Calculated properties

Compound, Symmetry, System, Functional, Remark, Result
HfO2 on SiO2/Si(001), -, O atom (bonded to 1 B at 1.36 Å and 1 Si at 1.67 Å with an angle of 136°; bonded to the added B; 0.3 Å into the Si from the Si/SiO2 interface at the channel's upper face) at a Si dangling bond (backed by two Si and one O) with B in place of the Si (charge 0; 1.0 Å into the Si from the Si/SiO2 interface at the channel's upper face) in a stack, r2SCAN ΔSCF on HSE06 geometries, atoms' shifts narrowly missed their lab check; one small model of the interface; includes this model's interface dipole, O 1s core-electron binding energy (CEBE) minus its mean inside the amorphous SiO2 on the channel's top face without the defect -0.62 eV
reaction hfac* → CHC(CF3)O* + CF3CO* on Rh(100), -, hfac: hexafluoroacetylacetonate, harmonic transition-state theory on r2SCAN+rVV10//rev-vdW-DF2, the same calculation in rev-vdW-DF2 missed its lab check on barriers, "log₁₀ of the forward rate constant k_f (s⁻¹) at 200 °C 7.3; log₁₀ of the forward rate constant k_f (s⁻¹) at 300 °C 8.4; log₁₀ of the forward rate constant k_f (s⁻¹) at 400 °C 9.1; log10(k_rev/s⁻¹) at 300 °C, per site at unit coverages 2.1"
bare MgO(100), -, "W atom (bonded to 4 N, and to O of the surface) of intact adsorbed W(NtBu)2(NMe2)2, coverage 0.57 per nm²", HSE06 ΔSCF on r2SCAN+rVV10 geometries, not checked against measurements; less sure for a transition metal in a compound, core-level W 4f7/2 binding-energy shift (relative to W bonded to 4 N in gaseous W(NtBu)2(NMe2)2) -0.23 eV
clean Mo(110), -, "band of the symmetric Mo-Si stretch of SiH bonded to four Mo (one mode per cell) at the reacting site after the step SiH2Cl* → SiH2* + Cl* (earlier: SiH2Cl2 dissociates at its bond to Cl), cell covering 1.1 square nanometres", r2SCAN+rVV10, not checked against measurements; the product may have lower forms, infrared band strength per cell for out-of-plane polarisation 1.1 km/mol
β-trisilicon tetranitride, "P63/m, #176", "substitutional Ir impurity at the Si site, charge -1, spin 1, about Cs symmetry, nucleus: N with 3 Si at 1.71 to 1.75 Å, 4.51 Å from the atom with the most spin, mean of 2 alike", DFT-HSE06, the ground state is unsure, l = 1 component of the spin population in the atom's PAW sphere 0.007 electrons
the gas-phase oxidative addition NiCl2 + HBr → NiHBrCl2, -, -, ωB97M-V on a saddle from the learned potential OrbMol-v2, not checked against measurements; DFT didn't confirm this saddle, "transition-state electronic energy relative to the separated reactants, triplet path 224.6 kJ/mol"
α-aluminum(III) oxide, "R-3c, #167", "substitutional Zn impurity at the Al site paired with a substitutional C impurity at the Al site, charge +2, spin 1, about C1 symmetry, nucleus: O with 4 Al at 1.88 to 2.05 Å, 4.48 Å from the atom with the most spin", r2SCAN on HSE06 geometries, "the sign means little, as η is near 1", eQV_zz/h at the ¹⁷O nucleus -1.51 MHz
Sn_Zn near the a-Al2O3/a-InGaZn4O7 interface, -, "layer: amorphous Al2O3, distance from interface 2: 0.3 Å, bonded atoms: 3 O", HISS, one site in one model; the same calculation in HSE06 missed its lab check, "ε(+2/0) − E_VBM, a-InGaZn4O7 2.43 eV"
W vacancy near the amorphous HfO2/monolayer WSe2 interface, -, "3.2 Å into the monolayer WSe2 from interface 1, at a site bonded to 6 Se, Fermi level at the VBM of monolayer WSe2, against bcc W", r2SCAN+rVV10, one site in one model; the carrier is trapped on other atoms nearby; not converged with the cell's size; not checked against measurements, E_form(q = -3) 7.01 eV
Si–Ge bond cleavage in SiH2(GeH3)-GeH3 (a cluster model of SiGe) by HF in aqueous solution, -, "4 additional explicit water molecules, 1 M etchant, associative mechanism", ωB97M-V/SMD//B3LYP-D4, this method missed its lab check, "reactant complex (RC) electronic energy relative to infinitely separated reactants -26.2 kJ/mol; E_elec rel. to isolated reactants (TS1, Si-F formation, 2 × H transfer) 27.6 kJ/mol; electronic energy of intermediate 1 (adduct) referenced to the infinitely separated reactants 12.5 kJ/mol; electronic energy of the second transition state (Si–Ge bond breaking) with respect to the isolated reactants 38.2 kJ/mol; electronic energy of the third transition state (hydrogen transfer) with respect to the separated reactants 40.8 kJ/mol; electronic energy of the product complex relative to the isolated reactants -88.7 kJ/mol"
the gas-phase protolysis BBrF2 + HF → BF3 + HBr, -, -, ωB97X-D3(BJ), -, S(products) − S(reactants) at 298 K and 1 bar -7.8 J/(mol K); ZPE contribution to the enthalpy of reaction -2.7 kJ/mol
SiH3N(CH3)2* → SiH2N(CH3)2* + H* on Si-terminated NbSi2(10-12) with 13.7 Si/nm² preadsorbed, -, 1.53 nm² of surface per periodic cell, harmonic transition-state theory on RPBE//rev-vdW-DF2, "the layer has a lower arrangement that the search missed; the barrier may be too high, as the path starts above the reactants' lowest state; may be too fast, as any rise to the separated fragments isn't counted", log10 of the reactive uptake coefficient per gas-surface collision at T = 300 °C -11.8
the reaction cyclo[C(CH3)(SiI3)CHCHCHCH]* → (MeCp)* + SiI3* on Si-terminated HfSi(210) (axes b < c < a), -, -, optB88-vdW//rev-vdW-DF2, the same calculation in rev-vdW-DF2 missed its lab check; it probably has a faster way to split; further bonds break past the saddle, E_TS relative to the gas-phase reactant -2.03 eV
a shorted capacitor of polar (Pca21) Hf0.5Zr0.5O2 (001) between Mo(110) electrodes, -, "8 cation planes thick, ordered alloy, bcc Mo strained to fit the film, abrupt single-domain model, polarization counted from cubic fluorite, with Ta in place of the metal of the electrode's first plane at its top interface, polarized toward the top interface, at the interface that the polarization points toward", r2SCAN+rVV10, not checked against measurements; the film reconstructed here, distance between the film's outermost cation plane and the first electrode plane 2.63 Å; buckling of the first electrode layer 0.52 Å; Bader charge per unit area of the electrode half nearer the interface 1.98 e/nm²; average net Bader charge of the outermost O in the film -1.34 e; maximum height of the film's O atoms above its outermost cation plane 1.32 Å
an O vacancy near the interface of orthorhombic HfO2(100) on amorphous SiO2, -, "3.0 Å into the orthorhombic HfO2 from interface 1, total charge 0, reaction: among the atoms of the O vacancy + H2, a step that breaks Hf-H and forms Hf-H and Hf-H", DFT-HSE06, "one path at one site in one model; the start was held apart, and is no minimum; not checked against measurements", energy change from the isolated neutral site and gaseous H2 to the initial state -0.40 eV
diffusion of Ag along the coincidence interface between Cu(111) and N-terminated TiN(111), -, "4:3 surface unit cells, twist angle 30°, in-plane strain in TiN of -2.4% and -2.4%", RPBE, the same calculation in r2SCAN missed its lab check; an idealized interface, E_segr vs the solute in its ground-state site in bulk Cu (<0 = bound) -0.07 eV
"rock salt-type GaN:Be,Ti (16.7% Be, 16.7% Ti, relative to all cations)", -, "relaxed lattice parameters and positions (zero stress), one Ga32Be8Ti8N48 SQS, no configurational averaging", HSE06 on r2SCAN+rVV10 geometries, the same calculation in r2SCAN+rVV10 missed its lab check, energy relative to the wurtzite phase 656.6 meV per formula unit
moly disulfide, -, "recoil event initiated on the molybdenum sublattice, 2H polytype, 6-fold S-coordinated, 150-atom supercell at 0 K, r2SCAN+rVV10 lattice constants, recoil along [-1 0.5 0.5 0.29], 24° from the nearest bond direction, impact parameter 1.0 Å to the S atom 2.2 Å ahead, single trajectory at a 20.6 eV recoil", HSE06 on r2SCAN geometries, not checked against measurements, maximum potential energy along the trajectory relative to the perfect crystal 17.13 eV
amorphous 2:3:1 indium-gallium-zinc oxide, -, "O atom (bonded to 1 In, 1 Ga and 1 Zn; 3.23 Å from the defect) at interstitial H (charge -1; as H on metal; nearest metals Ga at 1.7 Å, In at 2.2 Å, Ga at 2.8 Å, Zn at 2.9 Å and In at 3.0 Å)", DFT-r2SCAN, "not checked against measurements; a learned potential made the glass; usually not the lowest form at this charge; includes a lasting rearrangement of the glass; without the cell's charged background, about 0.2 eV higher per unit of positive charge; with the core hole its sign may differ", initial-state oxygen 1s core-electron binding energy minus its mean value in the film without defects -0.14 eV; initial-state oxygen 1s core-electron binding energy minus that of the same atom without the defect 0.05 eV
a-InGaO (In:Ga = 1:2), -, "O atom (bonded to 3 Ga; 3.11 Å from the defect) at an O vacancy (charge +2; the missing O was bonded to 3 Ga; nearest metals Ga at 2.2 Å, Ga at 2.6 Å, Ga at 2.6 Å, Ga at 3.1 Å and Ga at 3.2 Å)", HSE06 on r2SCAN geometries, "such values missed their lab check; a learned potential made the glass; includes a lasting rearrangement of the glass; the sign means little, as η is near 1", nuclear quadrupole coupling constant C_Q of ¹⁷O 5.61 MHz
amorphous 1:3:6 indium-gallium-zinc oxide, -, "O atom (bonded to 1 Ga and 3 Zn; 2.96 Å from the defect) at an O vacancy with one H 3.6 Å away (charge -1; as H on metal; the missing O was bonded to 4 Zn; the metals nearest to the vacant site are Zn at 1.6 Å, In at 1.6 Å, Zn at 1.9 Å, Zn at 3.3 Å and Zn at 3.5 Å)", DFT-r2SCAN, "such values missed their lab check; a learned potential made the glass; metals trap two of the electrons, and in HSE06 such forms are almost never as stable as charge +1; the sign means little, as η is near 1", nuclear quadrupole coupling constant C_Q of ¹⁷O -2.02 MHz; asymmetry parameter of the nuclear quadrupole interaction 0.99
one vanadium atom on free-standing monolayer 1H-WS2 with a vacancy of one tungsten and three of its sulfur neighbours (cut from the upper face), -, -, RPBE on r2SCAN+rVV10 geometries, the same calculation in r2SCAN+rVV10 missed its lab check, "E_ads at the most favorable site, referenced to the isolated atom, positive for binding 6.40 eV; energy of the most strongly bound site measured from the adatom state on the pristine sheet -4.85 eV"
single Hf atom on free-standing ML 1T-HfS2 with a top-bottom S vacancy pair at the shortest possible separation, -, at the site where it adsorbs, r2SCAN+rVV10, -, Hf Bader charge 1.20 e; local magnetic moment on the Hf atom from Hirshfeld partitioning 0.05 μB; total spin moment M_tot 2 μB; shortest Hf–S distance d_min 2.39 Å; shortest Hf–Hf interatomic distance 3.02 Å
overall reaction 5 MoI4(g) + 3 SiHCl3(g) + 3 H2(g) ⟶ Mo5Si3(s) + 10 I2(g) + 9 HCl(g), -, -, ωB97M(2) with measured sublimation enthalpies and rev-vdW-DF2's formation energy of the solid, the same calculation in ωB97M-V missed its lab check, Δ_rH(298 K) 7.29 eV
quartz (silicon(IV) oxide), "P3221, #154", "B interstitial, spin magnetic moments of 0 and 1 μB in charge states +1 and 0, respectively, metastable in charge state +1", HSE06 + one-dimensional multiphonon theory, "one charge is never the lowest (negative U); from an extrapolated curve; other routes probably dominate; such values missed their lab check badly, and real capture can be far faster", "direct MPE electron capture cross section at 300 K (initial charge +1) 9.3e-17 cm²; direct MPE electron capture cross section at 150 K (initial charge +1) 5e-17 cm²; direct MPE electron capture cross section at 450 K (initial charge +1) 2e-16 cm²; direct multiphonon rate coefficient for electron capture at T = 300 K into the defect with initial charge q = +1 1.6e-09 cm³/s; apparent activation energy for thermally activated electron capture, from σ_n(T) near 300 K, capture at charge +1 0.04 eV"
beta-gallium sesquioxide, "C2/m, #12", "substitutional Fe impurity at the Ga site paired with a substitutional Ca impurity at the Ga site, charge +1, spin 3/2, on the Ga site with 6 O at a mean 2.00 Å and the Ga site with 6 O at a mean 2.00 Å, about C1 symmetry, nucleus: O with 1 Fe at 1.74 Å, 1 Ga at 1.92 Å and 1 Ca at 2.28 Å, 1.74 Å from the atom with the most spin", DD-PBE0 on HSE06 geometries, the ground state is unsure, ¹⁷O isotropic hyperfine coupling constant -11.8 MHz; ¹⁷O dipolar hyperfine coupling T (A∥ = a_iso + 2T) 10.4 MHz; eQV_zz/h at the ¹⁷O nucleus -7.12 MHz; site spin magnetisation (Voronoi-cell integration) 0.197 electrons
the reaction SiHCl3* → SiCl3* + H* on Co/Si-terminated CoSi(100) precovered with 1.9 (EtCp) per nm², -, 1.56 nm² cell, r2SCAN+rVV10//rev-vdW-DF2, the same calculation in rev-vdW-DF2 missed its lab check on clean surfaces' barriers; the slab's lower magnetic state isn't used; it binds differently on the clean surface; the clean surface's cell may differ in width; the clean surface's value is doubtful, "ΔE_a,app (covered − clean), with gas-phase reference states 1.18 eV"
aqueous-phase scission of the germanium–silicon bond in Ge(SiH3)2(OH)-SiH3 (a molecular model for SiGe) by the NH2O⁻ ion, -, "3 additional explicit water molecules, 1 M etchant, associative mechanism", ωB97M-V/SMD//B3LYP-D4, this method missed its lab check; the change with temperature is unreliable; ωB97M-V's barriers for Ge and SiGe are far above those from measured etch rates, ΔG‡ at 80 °C (maximum rise in G from the reactants or any prior minimum) 94.9 kJ/mol; per-bond log10 TST rate (rate in s⁻¹) for 1 M etchant at T = 80 °C -1.2
"initially bare rutile GeO2(110), after replacing 0.9 O per nm² by S", -, 1.07 nm² cell, RPBE//r2SCAN+rVV10, sensitive to the slab's thickness, "vacuum level shift relative to the unmodified surface, referenced to the electrostatic potential deep in the slab 0.01 eV"
"unsupported thin film of zincblende ZnO (F-43m) cut parallel to (110), 10 cation layers thick", -, "indexed using lattice parameters 4.5, 4.5 and 4.5 Å, 2×2 simulation cell, 6 H2O per 58 Å² added to each of the two surfaces", r2SCAN+rVV10, not checked against measurements, energy above the bulk hexagonal wurtzite phase (P63mc) plus free H2O at 0 K -111.2 meV per cation; parent bulk energy referenced to wurtzite (P63mc) 17.1 meV per cation
"bare NiSi(010), in the setting Pnma, whose b is the shortest axis", -, "C atom (bonded to H and 2 C, and to Ni of the surface) of intact adsorbed pyrrole, coverage 0.89 per nm²", RPBE ΔSCF on r2SCAN+rVV10 geometries, "not checked against measurements; the thin slab distorts; the surface is metastable, as it has a lower form", "core-level C 1s binding-energy shift (relative to C bonded to H and 2 C in gaseous pyrrole, after adding the adsorbate-free surface's work function) -0.69 eV"
hexagonal boron nitride, -, "substitutional C impurity at the B site, spin state with total moment 1 μB for defect charge 0 and 0 μB for defect charge -1", HISS, this method missed its lab check, E(0/1−) - E_VBM 6.01 eV; E_CBM - E(0/1−) 0.25 eV